Calculated properties

crystal  theory  result
NbP(001)/Sr2Sn(100)  r2SCAN+rVV10  shortest nearest-neighbour distance across the interface 2.93 Å; interface dipole potential 2.63 eV
Pm-3m SrTl(111) on I-42d SiO2(101)  r2SCAN+rVV10  shortest nearest-neighbour distance across the interface 2.40 Å
F-43m InP(111)A on R-3m Sb2Te3(0001), fit 2  r2SCAN+rVV10  shortest nearest-neighbour distance across the interface 2.45 Å; interface dipole potential 0.183 eV
RuAl(110)/K2S(111), fit 3  r2SCAN+rVV10  shortest nearest-neighbour distance across the interface 2.30 Å; interface dipole potential 2.48 eV
WN(10-10)/ZnIn2Se4(100)  r2SCAN+rVV10  shortest nearest-neighbour distance across the interface 3.32 Å; interface dipole potential 0.131 eV
Zr5Te4(110)/TiO2(112) [I4_1/amd]  r2SCAN+rVV10  shortest nearest-neighbour distance across the interface 1.99 Å; interface dipole potential -1.77 eV
Sb(0001)/In6S7(100)  r2SCAN+rVV10  shortest nearest-neighbour distance across the interface 3.12 Å; interface dipole potential -0.332 eV
Fm-3m Al(100) on Fm-3m RbF(100)  r2SCAN+rVV10  shortest nearest-neighbour distance across the interface 3.34 Å; interface dipole potential 1.20 eV